Computed values

At the vdW-DF3-opt1 level, Sr2SnSe3 [P-3m1] shows a theoretical smallest direct gap of 1.333 eV.
According to r2SCAN-L, MgCdZnTe3 [R3m] has a volume of 32.4 Å³ per atom.
At the r2SCAN meta-GGA level, Mg4Cu3In [P4/mmm] shows a formation energy of -0.05 eV per atom.
According to optB86b-vdW, HfCu2 [P6/mmm] has a formation energy of -0.15 eV per atom.